First-principles data

Compound  Case  Method  Remark  Mean H-Si ICOHP for added H bonded to 1 Si [eV]  Average H–Si ICOBI of added H atoms coordinated to 1 Si
originally adsorbate-free Si(100) with buckled dimer rows in p(2×2) order, with 5.1 HCl nm⁻² added by adsorption  1.18 nm² surface cell  r2SCAN+rVV10  a rebuilt layer, which a real surface needn't reach; from a provisional projection  -6.05  0.92